First-principles data

hybrid DFT (HSE06) run on a C vacancy near the interface of SiO2 on 4H-SiC(11-20), 5.3 Å into the 4H-SiC from interface 2, at a site bonded to 4 Si (remark: one site in one model; this method missed its lab check) finished: ε(+2/+1) − E_VBM, 4H-SiC = 1.55 eV, (+2/+1) level below E_C of 4H-SiC = 1.59 eV, (+2/+1) charge transition level above the a-SiO2 VBM = 3.67 eV, trap depth below the conduction band of amorphous SiO2, +2/+1 transition = 3.80 eV, ε(+1/0) − E_VBM, 4H-SiC = 1.59 eV, (+1/0) level below E_C of 4H-SiC = 1.54 eV
HISS run on V_O centre in the near-interface region of the Al2O3/4H-SiC(0001) system, 5.9 Å into the amorphous Al2O3 from interface 1, the Si face, (0001), of 4H-SiC against Al2O3, at a site bonded to 3 Al (remark: one site in one model; a metastable level in HSE06; includes a wider rearrangement of the stack; not converged with the cell's size; the same calculation in HSE06 missed its lab check) finished: ε(+1/0) − E_VBM, 4H-SiC = 1.81 eV